HSE06 run on beta-Si3N4, nearest-neighbor P_Si–P_Si pair, charge -1, spin 1/2, about C1 symmetry, nucleus: N with 2 Si at 1.64 Å, 2.45 Å from the atom with the most spin (remark: this charge is never the stable one) finished: principal ¹⁴N hyperfine value (smallest in size) = 31.1 MHz, principal ¹⁴N hyperfine value (middle in size) = 31.2 MHz, principal ¹⁴N hyperfine value (largest in size) = 44.6 MHz, core-polarization part of the isotropic ¹⁴N hyperfine coupling = -3.78 MHz